First-principles data

Calculations on manganese cobalt boride (Mn3CoB2) (space group Fmm2) with r2SCAN+rVV10 yield a density of states within about 0.4 eV of the Fermi energy of 0.619 states/eV per atom, a spin polarisation of the electronic states near the Fermi level of 0.63 % and a maximum local spin moment of 2.667 μ_B.
With HSE06@PBE, we obtain for lithium bismuth antimonide (Li9BiSb2) (space group Immm) a calculated bandgap energy of 1.05 eV.
Calculations on Y3PBi2 (space group P-3m1) with MACE-MPA-0 (machine-learned potential) yield a cell volume per atom of 28.3 Å³/atom.
Calculations on ordered ZnSe0.6S0.2Te0.2 (space group Cm) (-1% (001) biaxial strain) with DFT-PBEsol yield a lowest optical phonon frequency at Γ (imaginary shown as negative) of 46.62 cm^-1.